First-principles data

GFN1-xTB (tight binding) run on MoWSe₄ in P6̄m2, no. 187, +1.2% isotropic strain within the (0001) plane finished: ΔE vs. the undeformed cell = 3.020 meV per atom, ⟨σ∥⟩ (tension positive) = 2.031 GPa
SevenNet-l3i5 (machine-learned potential) run on ZrCo₂Si₂ in I4/mmm, no. 139, under biaxial strain of +2% in the (001) plane, other dimensions fixed finished: ΔE vs. the undeformed cell = 12.67 meV per atom, ⟨σ∥⟩ (tension positive) = 7.139 GPa
DFT (PBEsol) run on LaYO₃ (lanthanum yttrium oxide) in P3m1, no. 156, -2.4% isotropic strain within the (0001) plane finished: ΔE vs. the undeformed cell = 14.89 meV per atom, ⟨σ∥⟩ (tension positive) = -6.863 GPa
DFT-LDA run on SiGe₃O₈ in Immm, no. 71, -1% isotropic strain within the (001) plane finished: ΔE vs. the undeformed cell = 5.081 meV per atom, ⟨σ∥⟩ (tension positive) = -8.582 GPa
DFT (PBE) run on Hg₂Cd₂SeTe₃ in R3m, no. 160, +0.75% isotropic strain within the (0001) plane finished: ΔE vs. the undeformed cell = 0.810 meV per atom, ⟨σ∥⟩ (tension positive) = 0.492 GPa
MACE-MPA-0+D3(BJ) (machine-learned potential) run on chalcostibite copper antimony disulfide, +1.6% isotropic strain within the (001) plane finished: ΔE vs. the undeformed cell = 2.501 meV per atom, ⟨σ∥⟩ (tension positive) = 1.224 GPa
DFT-LDA run on cubic nickel monoxide, under biaxial strain of +1.5% in the (001) plane, other dimensions fixed (remark: not the ground state; doubtful) finished: ΔE vs. the undeformed cell = 6.018 meV per atom, ⟨σ∥⟩ (tension positive) = 7.296 GPa
MACE-MPA-0 (machine-learned potential) run on θ-tantalum mononitride, -3% isotropic strain within the (0001) plane finished: ΔE vs. the undeformed cell = 50.67 meV per atom, ⟨σ∥⟩ (tension positive) = -25.84 GPa